[r²SCAN] Hf2W3Pt (R-3m): lowest optical phonon at the zone centre (negative if imaginary) = 84.95 cm⁻¹
[r²SCAN] Zn5S2Te3 (Imm2): lowest optical phonon at the zone centre (negative if imaginary) = 47.45 cm⁻¹, mean lattice thermal conductivity at 300 K = 8.429 W/(m K), mean lattice thermal conductivity at 300 K with a single isotope of each element = 8.683 W/(m K)
[r²SCAN] CdHgSeTe (Pm), +1.6% uniaxial strain along [001]: lowest optical phonon at the zone centre (negative if imaginary) = 19.44 cm⁻¹
[PBEsol] In4Al3PAs6 (R3m): lowest optical phonon at the zone centre (negative if imaginary) = 28.26 cm⁻¹
[PET-OMat-S (machine-learned potential)] MoFe2Al (Fm-3m) (remark: not the ground state): lowest optical phonon at the zone centre (negative if imaginary) = 176.3 cm⁻¹
[vdW-DF3-opt1] HfSeH2 (R3m), under biaxial strain of -1.5% in the (0001) plane: lowest optical phonon at the zone centre (negative if imaginary) = 173.4 cm⁻¹
[PET-OMAD-S (machine-learned potential)] ordered In0.625Ga0.375Sb (R3m) (remark: metallic, and in good metals electrons carry most of the heat; the lattice part leaves out scattering by electrons, so may be too high): lowest optical phonon at the zone centre (negative if imaginary) = 19.41 cm⁻¹, mean lattice thermal conductivity at 300 K = 7.130 W/(m K), lattice thermal conductivity across the c axis at 300 K = 7.795 W/(m K), lattice thermal conductivity along the c axis at 300 K = 5.799 W/(m K), mean lattice thermal conductivity at 300 K with a single isotope of each element = 7.173 W/(m K)
[r²SCAN+D3(BJ)] SiAsS (P-1), -1.2% [100] uniaxial strain: lowest optical phonon at the zone centre (negative if imaginary) = 116.9 cm⁻¹
[PBEsol+D3(BJ)] Ba2Sr2P2O (I4/mmm), under biaxial strain of +2% in the (001) plane: lowest optical phonon at the zone centre (negative if imaginary) = 31.49 cm⁻¹
[r²SCAN+D3(BJ)] S (sulfur) (P3221), +2.4% [1-100]/[11-20] shear strain: lowest optical phonon at the zone centre (negative if imaginary) = 21.97 cm⁻¹
[PBEsol] MgTi5 (P-6m2), under an applied pressure of 15 GPa: lowest optical phonon at the zone centre (negative if imaginary) = 39.13 cm⁻¹
[PBEsol] Ca3GeO5 (P-43m), at the lattice parameters of Sr3GeO5: lowest optical phonon at the zone centre (negative if imaginary) = -80.89 cm⁻¹, mean electronic relative permittivity = 3.579, long-wavelength refractive index (mean over directions) = 1.892, birefringence (extraordinary less ordinary index) = 0.000
[HISS] NiAs-type titanium monosulfide: lowest optical phonon at the zone centre (negative if imaginary) = 266.6 cm⁻¹
[HSEsol] BaCa4Cd (P4/mmm), under biaxial strain of -1.5% in the (001) plane: lowest optical phonon at the zone centre (negative if imaginary) = 37.11 cm⁻¹
[EAM (force field)] WPd3 (I4/mmm), +2% [110] uniaxial strain: lowest optical phonon at the zone centre (negative if imaginary) = 114.3 cm⁻¹
[PBEsol] D022 NbPd3 (I4/mmm), +3.6% shear strain between [110] and [001]: lowest optical phonon at the zone centre (negative if imaginary) = 146.7 cm⁻¹
[MACE-MPA-0 (machine-learned potential)] PtIrCu2 (Fm-3m): lowest optical phonon at the zone centre (negative if imaginary) = 112.2 cm⁻¹
[r²SCAN] NaKInGaF6 (F-43m): lowest optical phonon at the zone centre (negative if imaginary) = 41.45 cm⁻¹
[PBEsol] InAl2NSb2 (Cm), on the lattice of InGa2NSb2: lowest optical phonon at the zone centre (negative if imaginary) = 44.06 cm⁻¹
[PET-OMat-S (machine-learned potential)] ScGa5N6 (P-4m2): lowest optical phonon at the zone centre (negative if imaginary) = 86.50 cm⁻¹, mean lattice thermal conductivity at 300 K = 72.62 W/(m K), lattice thermal conductivity across the c axis at 300 K = 85.90 W/(m K), lattice thermal conductivity along the c axis at 300 K = 46.06 W/(m K), mean lattice thermal conductivity at 300 K with a single isotope of each element = 80.08 W/(m K)
[PBEsol] Ta3TiRh4 (I4/mmm): lowest optical phonon at the zone centre (negative if imaginary) = 72.89 cm⁻¹
[PET-OMAD-S (machine-learned potential)] IrCuGa4 (P4/mmm): lowest optical phonon at the zone centre (negative if imaginary) = 79.43 cm⁻¹
[r²SCAN] CdAl2S4 (cadmium thioaluminate) (P-42m): lowest optical phonon at the zone centre (negative if imaginary) = 84.65 cm⁻¹, mean electronic relative permittivity = 4.663, long-wavelength refractive index (mean over directions) = 2.159, birefringence (extraordinary less ordinary index) = 0.009
[r²SCAN] Ni3Sn4 (C2/m), under an applied pressure of 15 GPa: lowest optical phonon at the zone centre (negative if imaginary) = 110.6 cm⁻¹
[optB88-vdW] NiCu2Zn (Fm-3m): lowest optical phonon at the zone centre (negative if imaginary) = 177.6 cm⁻¹
[r²SCAN] AlNb2W3 (P4/mmm): lowest optical phonon at the zone centre (negative if imaginary) = 86.01 cm⁻¹
[PET-MAD-S 1.6 (machine-learned potential)] RbRaF6 (Pm-3), -2% [001] uniaxial strain: lowest optical phonon at the zone centre (negative if imaginary) = 98.29 cm⁻¹
[PBEsol] BaZrO3 (barium zirconate) (I4/mcm), under biaxial strain of -3% in the (001) plane: lowest optical phonon at the zone centre (negative if imaginary) = 112.7 cm⁻¹, mean electronic relative permittivity = 4.978, long-wavelength refractive index (mean over directions) = 2.231, birefringence (extraordinary less ordinary index) = 0.012; vs observed: unstrained BaZrO3 (Pm-3m): electronic permittivity 4
[r²SCAN] EuOH (R-3m), under biaxial strain of -4.5% in the (0001) plane: lowest optical phonon at the zone centre (negative if imaginary) = 101.2 cm⁻¹
[HSE06] PdSi2 (Fm-3m): lowest optical phonon at the zone centre (negative if imaginary) = 250.9 cm⁻¹
[WC] CoGeN2 (P63/mmc): lowest optical phonon at the zone centre (negative if imaginary) = 64.80 cm⁻¹
[r²SCAN+D3(BJ)] Cu2TeBr6 (R-3), -2.4% [1-100] uniaxial strain: lowest optical phonon at the zone centre (negative if imaginary) = 43.01 cm⁻¹